{"compound": "triclinic BaRh₂F₁₂", "space_group": "P1̄", "system": "sheet, number of layers: 2", "method": "r2SCAN+D3(BJ)", "cleavage energy [J/m2]": 0.23}
{"compound": "monoclinic WMo₂ReS₈", "space_group": "Cm", "system": "sheet, 1 layer thick", "method": "rev-vdW-DF2", "cleavage energy [J/m2]": 0.41}
{"compound": "orthorhombic WReS₄", "space_group": "Pmmn", "system": "sheet, number of layers: 3", "method": "vdW-DF3-opt2", "cleavage energy [J/m2]": 0.44}
{"compound": "ThOI2", "space_group": "R3m", "system": "sheet, 2 layers", "method": "r2SCAN+D3(BJ)-ATM", "cleavage energy [J/m2]": 0.21}
{"compound": "alpha-ZrI₂", "system": "sheet, number of layers: 2", "method": "rVV10", "cleavage energy [J/m2]": 0.34}
{"compound": "NbS₃-I", "system": "sheet, number of layers: 2", "method": "r2SCAN+D3(BJ)", "cleavage energy [J/m2]": 0.40}
{"compound": "trigonal Sn₂PtSe₆", "space_group": "P3̄1m", "system": "sheet, 1 layer thick", "method": "r2SCAN+rVV10", "cleavage energy [J/m2]": 0.27}
{"compound": "Nb7S12", "space_group": "C2/m", "system": "sheet, 1 layer", "method": "r2SCAN+D3(BJ)", "cleavage energy [J/m2]": 0.50}